Simulation summary

crystal & symmetry & case & functional & remark & result \\
\hline
L12 TaCo3 & Pm-3m & - & HSE12 & - & density of states within about 0.2 eV of the Fermi energy 0.290 states/eV per atom; ⟨v$_{F}$⟩ 4.820 10⁵ m/s \\
CuCo & #194 & - & hybrid DFT (HSE06) & - & magnetic moment per atom 0.9 μ_B/atom \\
AgAuNiSr & #160 & - & DFT (LDA) & doubtful: it includes the strain energy of another functional's geometry & formation energy -0.2 eV per atom \\
Cu2InBSe4 & I-4 & - & DFT-PBEsol & - & formation energy -0.2 eV per atom \\
ordered BiSeI$_{0.5}$Br$_{0.5}$ & #6 & +2.4% [001] uniaxial strain & r2SCAN+D3(BJ) & without LO-TO splitting & highest optical phonon frequency at Γ 178 cm⁻¹ \\
Ga$_{2}$AgNaTe$_{4}$ & #82 & - & HSEsol & without LO-TO splitting & highest optical phonon frequency at Γ 214 cm⁻¹ \\
ordered CsPbBr$_{0.5}$Cl$_{2.5}$ & #8 & - & DFT (LDA) & doubtful: it includes the strain energy of another functional's geometry & formation energy -1.6 eV per atom \\
W$_{2}$Hf$_{2}$CN$_{2}$ & #44 & - & DFT-PBEsol & - & formation energy -0.7 eV per atom \\
B$_{2}$AsN & #115 & - & PET-OMat-S (machine-learned potential) & - & softest optical mode frequency at q = 0 (negative if unstable) 306.7 cm⁻¹ \\
RuLaGe & #129 & - & vdW-DF3-opt2 & - & density of states within about 0.4 eV of the Fermi energy 0.718 states/eV per atom \\
TlKI$_{2}$ & #160 & - & DFT (r2SCAN) & - & softest optical mode frequency at q = 0 (negative if unstable) 39.86 cm⁻¹; average high-frequency dielectric constant 3.665; directionally averaged long-wavelength refractive index 1.914; double refraction (n$_{e}$ − n$_{o}$) -0.006 \\
ZnMg$_{3}$KPAs$_{2}$ & #25 & - & vdW-DF3-opt1 & - & theoretical energy band gap 1.0 eV \\